DFT results

indium zinc oxide (amorphous, 1 In per 2 Zn), O atom (bonded to 1 In and 3 Zn; 3.76 Å from the defect) at interstitial H (charge +1; as a hydroxyl; nearest metals Zn at 2.3 Å, In at 2.5 Å, In at 2.6 Å, In at 2.8 Å and In at 2.9 Å); LAK on r²SCAN geometries (remark: such values missed their lab check; a learned potential made the glass; the sign means little, as η is near 1); C_Q (e²qQ/h) of ¹⁷O: 2.38 MHz